When a (11-20)-oriented wurtzite CdS surface (8.3-Å-thick slab) is calculated with GGA-PBEsol, the calculated band gap is 1.87 eV. Experiment gives bulk CdS (P63mc) a band gap of 2.4 eV (bulk). We ran r²SCAN on a (100)-oriented WIrO4 surface (space group Cmmm) (9.9-Å-thick slab) and found that its calculated band gap is 0.00 eV. We ran GGA-PBE on a (100)-oriented IrCo2Ni surface (space group P21/m) (15.4-Å-thick slab) and found that its calculated band gap is 0.00 eV. We ran r²SCAN on TaNbO5 (space group Pmc21) and found that its calculated band gap is 3.24 eV.